Simulation summary

GdFe5Si3 [P4/mmm]
functional: r2SCAN+rVV10
elongation of the equilibrium morphology: 1
degree of flatness of the equilibrium particle shape: 1.15
fraction of the Wulff shape covered by the predominant {hkl} family: 25 %
average surface energy of the equilibrium crystal shape: 2.049 J/m2
energy of formation of a 5 nm nanocrystal: -0.164 eV/atom
Wadell sphericity of the Wulff polyhedron: 0.97

hexagonal Zr6CoIn2 [P-62m, no. 189]
functional: DFT (r2SCAN)
elongation of the equilibrium morphology: 1.13
degree of flatness of the equilibrium particle shape: 1
fraction of the Wulff shape covered by the predominant {hkl} family: 35 %
average surface energy of the equilibrium crystal shape: 1.577 J/m2
energy of formation of a 5 nm nanocrystal: -0.031 eV/atom
Wadell sphericity of the Wulff polyhedron: 0.96

cubic Mg3HgS4 [P-43m, no. 215]
functional: r2SCAN+rVV10
elongation of the equilibrium morphology: 1
degree of flatness of the equilibrium particle shape: 1
average surface energy of the equilibrium crystal shape: 0.68 J/m2
energy of formation of a 5 nm nanocrystal: -1.149 eV/atom
Wadell sphericity of the Wulff polyhedron: 0.92

Nb2AlC MAX phase
functional: r2SCAN+rVV10
elongation of the equilibrium morphology: 1.14
degree of flatness of the equilibrium particle shape: 1
fraction of the Wulff shape covered by the predominant {hkl} family: 43 %
average surface energy of the equilibrium crystal shape: 2.67 J/m2
energy of formation of a 5 nm nanocrystal: -0.297 eV/atom
Wadell sphericity of the Wulff polyhedron: 0.94